Task: estimate the r²SCAN result for MnFe2Ni3(010) [Amm2] (slab thickness = 5.2 Å).
Answer: net magnetic moment μ 2.05 μ_B/atom

Task: estimate the r2SCAN+D3(BJ)-ATM result for a neutral v_{Te} center (site 2 of 2) in Te3Se4 [C2/m] (tellurium-rich, 35 atoms/cell) (remark: doubtful: it includes the strain energy of another functional's geometry).
Answer: formation energy E_f -0.36 eV

Q: What does MS1 give for YSc8 [I4/mmm]?
A: The electronic density of states near the Fermi level (within about 0.2 eV) is 1.909 states/eV per atom.

Task: estimate the GGA-PBEsol result for the (110) surface of MgAgSn [I4/mmm] (6.8 Å film).
Answer: electronic density of states near the Fermi level (within about 0.2 eV) 0.437 states/eV per atom

Task: estimate the GGA-PBEsol result for Co3Ga3Ge [R-3m].
Answer: electronic density of states near the Fermi level (within about 0.4 eV) 0.607 states/eV per atom, electron spin polarization in an energy window around EF -7.21 % and largest single-site spin moment (m_max) 0.355 μB

Task: estimate the r²SCAN result for Cs2MgCl4(100) [I4/mmm] (slab thickness = 7.6 Å).
Answer: specific surface energy 0.23 J m⁻²

Q: What does GGA-PBEsol give for a sheet of HfZr2S6?
A: The conduction band minimum below the vacuum level is 5.30 eV.

Q: What does PET-OMat-S (machine-learned potential) give for Pt5PdCo2Ni4 [Imm2]?
A: The mean atomic volume is 13.3 Å3/atom.

Task: estimate the BLYP result for LaCoBN [P4/nmm] (remark: doubtful: it includes the strain energy of another functional's geometry).
Answer: ΔHf -0.92 eV atom⁻¹

Task: estimate the PET-OMat-S (machine-learned potential) result for Ru2CoNi3 [P3m1] (remark: without LO-TO splitting).
Answer: highest phonon wavenumber at q = 0 (without LO–TO splitting) 282 cm-1

Q: What does r²SCAN give for a neutral v_{Ba} center (next to 3 Rh) in Ba8Rh3Ag [R-3m] (supercell size: 24 atoms, reference: pure elements)?
A: The formation energy E_f is 2.75 eV.

Task: estimate the GGA-PBEsol result for a (100) film of Pt2Pd2Sn (about 9 Å thick ({100} on the underlying tetragonal axes), with Ni for the outermost Pd).
Answer: mean nearest-neighbour (NN) spacing 2.613 Å, thickness d from the bottommost to the topmost atom 7.821 Å and shortest interatomic distance between a substituted site and the remainder of the film 2.464 Å

Q: What does LDA give for rock-salt lead telluride(110) (slab thickness = 13.7 Å)?
A: The conduction band minimum below the vacuum level is 4.25 eV.
In the lab, PbTe (Fm-3m) shows an electron affinity of 4.7 eV.

Q: What does HSEsol give for Cu2ZnSiSSe3(010) [Cm] (slab thickness = 15.4 Å)?
A: The calculated VBM–CBM gap is 2.06 eV.

Q: What does HSE12s give for a free-standing 2D crystal of TaPtS2Se2 [Cm] (thickness of 2 layers)?
A: The calculated VBM–CBM gap is 0.00 eV.

Task: estimate the BLYP result for a neutral O_{i} center in Pt7Ni [Fm-3m] (simulation box of 32 atoms).
Answer: electronic density of states near the Fermi level (within about 0.4 eV) 1.376 states/eV per atom, electron spin polarization in an energy window around EF -16.42 % and largest single-site spin moment (m_max) 0.779 μB

Task: estimate the rVV10 result for a neutral v_{I} center in Ca2PbI6 [P-31m] (supercell size: 27 atoms, reference: pure elements).
Answer: formation energy E_f 3.41 eV

Q: What does r²SCAN give for Al11RhO18 [P1] (middle pair) (remark: doubtful: the cells may differ in a second way, such as a distortion that only some of them made, so their differences needn't come from the stated change)?
A: The energy change ΔE on forming the pair from isolated defects is 1.746 eV.

Q: What does PET-OMAD-S (machine-learned potential) give for a Pt_{Ag} center (13-fold site) in Ag2Cu [P4/nmm] (site fraction 1/16)?
A: The substitution energy is -0.37 eV.

Q: What does mBEEF give for HgP2 [P-3m1]?
A: The calculated largest gap near EF is 0.355 eV and the calculated gap between the highest occupied and lowest unoccupied levels is 0.355 eV.

Task: estimate the BLYP result for the (11-20) surface of HfTiNbN3 [P3m1] (4.6 Å film) (remark: doubtful: it includes the strain energy of another functional's geometry).
Answer: specific surface energy 2.15 J m⁻²

Task: estimate the r²SCAN result for an Al_{Ge} center (site 5 of 5) in Sn3Ge5SeTe7 [P1] (site fraction 1/10).
Answer: unit cell dimension a 4.248 Å, b lattice parameter 7.860 Å, c-axis lattice parameter 14.14 Å, mean distance between the dopant and its 6 nearest neighbours 2.962 Å and volumetric strain based on volume per atom -1.083 %

Task: estimate the GGA-PBEsol result for SrAu2ZnGa [F222].
Answer: mean atomic volume 21.1 Å3/atom

Q: What does LAK give for vanadium at the Nb position (site 2 of 2) in Nb2Mo2CN3 [P3m1] (V doping level: 25%)?
A: The electronic density of states near the Fermi level (within about 0.4 eV) is 0.439 states/eV per atom.